paralaurionite (lead hydroxychloride), hydrogen vacancy (V_H), in the growth regime where the defect forms most readily by r2SCAN+rVV10 with HSE06 band edges (remark: further charges may be stable) -> formation energy with Fermi level in mid gap 0.31 eV
monoclinic hafnium oxide [P2_1/c], vacancy–tin defect pair (V_Hf–Sn_Hf) by PBE0 (remark: the host may rearrange around Sn_Hf–v_Hf(-2); Sn_Hf–v_Hf(-4) may not be converged; Sn_Hf–v_Hf can rearrange into a lower defect) -> transition level above valence band (-2/-4) 2.55 eV
rhombohedral PdGeF6(01-12) slab [R-3], F-terminated, with 2 F beneath by r²SCAN -> filled surface states above valence top 0.17 eV, empty surface states below conduction bottom 0.63 eV, tensile surface stress averaged over directions 0.4 N/m
hexagonal ZnPdPr(10-10) slab [P-62m], Pr-terminated, with Pd beneath by r²SCAN -> work function 2.9 eV
Ba3Si2As4 [C2/c], (001) surface, ending in Si over As, from the bulk band edges by HSE -> electron affinity 2.7 eV
SrIn2Se4 [Fddd], Sn on In's site, site 32h at 0.12 0.25 0.49 by DD-RSH-CAM -> transition level above valence band (+1/0) 2.27 eV, transition level below conduction band (+1/0) 0.74 eV, transition level above valence band (0/-1) 2.38 eV, transition level below conduction band (0/-1) 0.63 eV
orthorhombic Ga8YCa2(114) slab [Immm], Ga-terminated, with Ga, Ga and Ca beneath by r²SCAN -> tensile surface stress averaged over directions 1.3 N/m
monoclinic sodium iron double molybdate(100) slab [C2/c], O-terminated, with MoO and O beneath by r2SCAN+U -> outer atoms move out from slab middle (O) -0.10 Å